{"compound": "Pb₃CdTe₄", "space_group": "P-43m", "method": "PBE0", "theoretical bandgap energy [eV]": 1.3}
{"compound": "ZnMoO₄", "space_group": "I4₁/a", "method": "DD-r2SCANH", "theoretical bandgap energy [eV]": 3.4, "measured": "ZnMoO4 (wolframite, P2/c): band gap = 3.22 eV"}
{"compound": "RbAg₂AuS₂", "space_group": "C2/c", "method": "r2SCAN", "theoretical bandgap energy [eV]": 2.0}
{"compound": "LaCo2As2", "space_group": "I4/mmm", "method": "PBEsol", "theoretical bandgap energy [eV]": 0.0}
{"compound": "RuAsSe", "space_group": "P2₁", "system": "(001) in-plane biaxial strain of +3%, no out-of-plane cell relaxation", "method": "B3LYP", "theoretical bandgap energy [eV]": 2.1}
{"compound": "SrPbMo₂O₈", "space_group": "I-4", "system": "+1.6% uniaxial strain parallel to [001]", "method": "HSE06", "theoretical bandgap energy [eV]": 4.4}
{"compound": "Sr₂Ge₃S₈", "space_group": "C2/m", "method": "HSE06", "theoretical bandgap energy [eV]": 1.5}
{"compound": "Pd5CoCu4Bi2", "space_group": "Cm", "method": "r2SCAN", "theoretical bandgap energy [eV]": 0.0}
{"compound": "CClSb", "space_group": "I4mm", "method": "HSE06+D3", "theoretical bandgap energy [eV]": 3.1}
{"compound": "C₁₄H₁₈Ag₂Cl₄As₂", "space_group": "C2/m", "method": "r2SCAN+D3(BJ)", "theoretical bandgap energy [eV]": 0.0}
{"compound": "Nb2Sn3Se10", "space_group": "C2/m", "method": "HSE06+D3(BJ)", "theoretical bandgap energy [eV]": 0.3}
{"compound": "Pb₅SnS₃Te₃", "space_group": "P3m1", "method": "HSE06", "theoretical bandgap energy [eV]": 0.7}
{"compound": "MgCd2Zn3S6", "space_group": "P3m1", "system": "-1% biaxial strain in the (11-20) plane", "method": "r2SCAN", "theoretical bandgap energy [eV]": 2.0}
{"compound": "C₁₈H₁₆S₂", "space_group": "P2₁/c", "system": "at a pressure of 4.5 GPa", "method": "HSE06+D3(BJ)", "theoretical bandgap energy [eV]": 3.1}
{"compound": "Li₇Au₂", "space_group": "P-31m", "method": "HSE06", "theoretical bandgap energy [eV]": 0.0}
{"compound": "V₂Ni", "space_group": "I4/mmm", "method": "HSE12s", "theoretical bandgap energy [eV]": 0.0}
{"compound": "MgZn₂Cl₆", "space_group": "C2/m", "method": "MS-B86bl", "theoretical bandgap energy [eV]": 5.0}
{"compound": "CoCu₂Al₄", "space_group": "R-3m", "method": "HISS", "theoretical bandgap energy [eV]": 0.0}
{"compound": "C20H12I2N4O4", "space_group": "Cc", "method": "DSH", "theoretical bandgap energy [eV]": 3.2}
{"compound": "Ga₅As₂Sb₃", "space_group": "I-4m2", "system": "+0.8% uniaxial strain parallel to [110]", "method": "PBEsol", "theoretical bandgap energy [eV]": 0.0}
{"compound": "BaOsF₆", "space_group": "R-3m", "method": "HSE06", "theoretical bandgap energy [eV]": 2.2}
{"compound": "SrN₆", "space_group": "P2₁/m", "system": "+0.5% uniaxial strain parallel to [100]", "method": "HSE06", "theoretical bandgap energy [eV]": 5.2}
{"compound": "VFe₃", "space_group": "I4/mmm", "method": "r2SCAN", "remark": "doubtful", "theoretical bandgap energy [eV]": 0.0}
{"compound": "BaScGeF", "space_group": "P4/nmm", "system": "on the lattice of BaScSiF", "method": "B1WC", "theoretical bandgap energy [eV]": 1.5}